## gaseous ReO(OH), name: hydroxooxorhenium
ωB97X-D3(BJ) results
harmonic wavenumber (mode 1 of 6 in ascending order): 154 cm-1
harmonic wavenumber (mode 2 of 6 in ascending order): 416 cm-1
harmonic wavenumber (mode 3 of 6 in ascending order): 572 cm-1
harmonic wavenumber (mode 4 of 6 in ascending order): 765 cm-1
harmonic wavenumber (mode 5 of 6 in ascending order): 1086 cm-1
harmonic wavenumber (mode 6 of 6 in ascending order): 3946 cm-1

## Pca2₁ HfO2 with 3.12% Sr on cation sites, compensated by vacancies on 1.56% of O sites, (111) film at -2% biaxial strain, one quasi-random Hf31SrO63 cell, uniform polarization reversal through the tetragonal structure
r2SCAN+rVV10 results
remark: the tetragonal structure is distorted
mean travel of the anions relative to the cations: 0.562 Å
effective charge of an anion over its travel: -1.95 e

## gaseous Au(NH3), name: amminegold
ωB97M-V//ωB97X-D3(BJ) results
Au 6s share of the orbital emptied by vertical ionization: 80 %
N 2p share of the orbital emptied by vertical ionization: 8 %
share of the orbital emptied by vertical ionization that lies outside the free atoms' occupied shells: 4 %
root-mean-square radius of the orbital emptied by vertical ionization: 1.9 Å

## gaseous Ir(hfac)(CO)2, hfac: hexafluoroacetylacetonate
PBE0-D3(BJ) results
Ir-C distance (centre to ligand): 1.835 Å
Ir-O distance (centre to ligand): 2.032 Å
intrinsic atomic orbital charge on the central Ir: 0.53 e
Bader charge on the central Ir: 0.84 e

## B in place of Al paired with O in place of N at the 180° domain wall on (11-20) in wurtzite AlN, the armchair inversion boundary, charge +1, defect at (0.333, 0.667, 0) and (-0.333, 0.333, 0) of the non-polar parent's cell, one defect per 107 Å² of wall, wall moving held flat
r2SCAN on r2SCAN+rVV10 geometries results
remark: not checked against measurements
barrier for the same area of wall without the defect: 2.048 eV

## hydroxylated monoclinic ZrO2(-111) with 4.5 bridging OH nm⁻², reaction O-H* + Ru(tmm)(CO)3 → O-Ru(CO)3(tmm·H)* (Ru(tmm)(CO)3 = tricarbonyl(trimethylenemethane)ruthenium) at a full inhibitor layer of aniline (bound by aniline + OH* → C6H6N* + H2O; 2.3 per nm²), 1.33 nm² cell, gas at 10 Pa
transition-state theory on ωB97M-V//r2SCAN+rVV10 results
remark: not checked against measurements; from a constrained structure, not a true saddle; the true top may be higher; with estimated vibrations
log10 of the rate constant of the reaction from the adsorbed state in s⁻¹ (250 °C): -6.9

## amorphous SiO2 with 4.1 OH per nm², MoF6 adsorbed on a full inhibitor layer of bis(dimethylamino)dimethylsilane (bound by SiMe2(NMe2)2 + H* → SiC4H12N* + C2H7N; 2.1 per nm²), 1.45 nm² cell
HSE06-D3(BJ)//r2SCAN+rVV10 results
remark: not checked against measurements; its electronic state is in doubt; one patch of a glass that a learned potential made; the slab has a lower form
molecular adsorption energy (negative if bound): -0.51 eV

## a-Si3N4 with 4.3 NH2/nm² and 4.3 NH/nm², MoCl5 adsorbed on a full inhibitor layer of HCOOH (bound by HCOOH + NH2* → CHO2* + NH3; 4.3 per nm²), less one molecule per cell,, 1.16 nm² cell, gas at 10 Pa
transition-state theory on optB88-vdW//r2SCAN+rVV10 results
remark: not checked against measurements; one patch of a glass that a learned potential made; the slab has a lower form; with estimated vibrations
log10 of the equilibrium fractional coverage by the intact molecule, ignoring reactions (400 °C): -3.5

## gas-phase dissociation InMeF2⁻ → InMeF⁻ + F
ωB97M-V//ωB97X-D3(BJ) results
remark: not checked against measurements
dissociation energy at 0 K: 4.27 eV

## ZB ZnO containing 58.3% magnesium (cation basis), stress-free, one quasi-random Mg28Zn20O48 cell
PBEsol results
remark: not checked against measurements
energy relative to the wurtzite phase: 36.5 meV per formula unit

## two-atom system of uncharged C and Al in free space, lowest electronic state found, the interaction energy over the bare nuclei's repulsion
scalar-relativistic r2SCAN results
remark: not checked against measurements
screening function (0.3 Å apart): 0.231
screening function (0.35 Å apart): 0.190
screening function (0.4 Å apart): 0.154
screening function (0.45 Å apart): 0.126
screening function (0.5 Å apart): 0.103
screening function (0.6 Å apart): 0.0710

## otherwise Br-terminated Si(001)-(2×1), reaction B2H6(g) → BH3* + BH3(g) (dissociative adsorption) at the two atoms of one dimer (bare Si and bare Si), 2.36 nm² cell
HSE06-D3(BJ)//r2SCAN+rVV10 with a CCSD(T) cluster correction results
remark: r2SCAN+rVV10 missed its lab check on barriers; the saddle covers only part of the step
activation barrier (from the adsorbed state): 0.37 eV
transition-state energy (relative to the separated reactants): -0.03 eV
overall barrier (largest rise from any state to a later one, desorption included): 0.37 eV